{"formula": "amorphous Nd0.6Ta0.4O1.16N0.5/gallium nitride gate stack", "xc": "dielectric-dependent PBE0", "remark": "a learned potential made the glass; 4f levels left out", "calculated insulator gap [eV]": 4.185}
{"formula": "amorphous Si0.6Lu0.4O1.8 on 4H-SiC", "xc": "dielectric-dependent PBE0", "remark": "a learned potential made the glass", "calculated insulator gap [eV]": 7.532}
{"formula": "amorphous Si0.5Zr0.5O1.45N0.36/indium arsenide gate stack", "xc": "dielectric-dependent PBE0", "remark": "a learned potential made the glass; this method failed its lab check", "calculated insulator gap [eV]": 5.755}
{"formula": "amorphous Y0.9Hf0.1O1.55/gallium nitride gate stack", "xc": "dielectric-dependent PBE0", "remark": "a learned potential made the glass", "calculated insulator gap [eV]": 5.746}
{"formula": "amorphous LaO1.29N0.14/indium phosphide gate stack", "xc": "dielectric-dependent PBE0", "remark": "a learned potential made the glass; this method failed its lab check", "calculated insulator gap [eV]": 3.918}
{"formula": "amorphous Mg0.5Ta0.5O1.27N0.32 on 4H-SiC", "xc": "dielectric-dependent PBE0", "remark": "a learned potential made the glass", "calculated insulator gap [eV]": 4.863}
{"formula": "amorphous Ta0.7Y0.3O2.2/SiGe gate stack", "xc": "dielectric-dependent PBE0", "remark": "a learned potential made the glass; this method failed its lab check", "calculated insulator gap [eV]": 5.855}
{"formula": "amorphous Hf2P2O9 on GaSb", "xc": "dielectric-dependent PBE0", "remark": "a learned potential made the glass; this method failed its lab check", "calculated insulator gap [eV]": 8.320}
{"formula": "amorphous SixHf1−xO2 (x = 0.7)/gallium arsenide gate stack", "xc": "dielectric-dependent PBE0", "remark": "a learned potential made the glass; this method failed its lab check", "calculated insulator gap [eV]": 8.446}
{"formula": "amorphous Mg0.8Zn0.2O0.73N0.18 on GaN", "xc": "dielectric-dependent PBE0", "remark": "a learned potential made the glass", "calculated insulator gap [eV]": 3.351}
{"formula": "amorphous Nb0.9Ga0.1O2.4/InGaAs2 gate stack", "xc": "dielectric-dependent PBE0", "remark": "a learned potential made the glass; this method failed its lab check", "calculated insulator gap [eV]": 5.408}
{"formula": "amorphous Si0.5Y0.5O1.5N0.17/4H-SiC gate stack", "xc": "dielectric-dependent PBE0", "remark": "a learned potential made the glass", "calculated insulator gap [eV]": 6.506}
{"formula": "amorphous Ge0.5Ti0.5O1.45N0.36/silicon gate stack", "xc": "dielectric-dependent PBE0", "remark": "a learned potential made the glass; this method failed its lab check", "calculated insulator gap [eV]": 4.711}
{"formula": "amorphous La0.7Zn0.3O1.16N0.13 on GaN", "xc": "dielectric-dependent PBE0", "remark": "a learned potential made the glass", "calculated insulator gap [eV]": 3.808}
{"formula": "amorphous Ta0.9Sc0.1O2.4/gallium nitride gate stack", "xc": "dielectric-dependent PBE0", "remark": "a learned potential made the glass", "calculated insulator gap [eV]": 5.573}
{"formula": "amorphous Zn0.6Ti0.4O1.4/gallium nitride gate stack", "xc": "dielectric-dependent PBE0", "remark": "a learned potential made the glass", "calculated insulator gap [eV]": 4.797}